First-principles data

- wurtzite gallium nitride (P6$_{3}$mc, No. 186), pair made of a Fe substitutional on Ga and a B substitutional on Ga, charge 0, spin 5/2, about C1 symmetry, nucleus: Ga with 4 N at 1.95 to 1.96 Å, 3.22 Å from the atom with the most spin: hybrid DFT (HSE06) (remark: the isotropic part lacks core polarization) isotropic ⁶⁹Ga hyperfine coupling a 6.43 MHz, axial ⁶⁹Ga hyperfine coupling b (A∥ = a + 2b) 0.93 MHz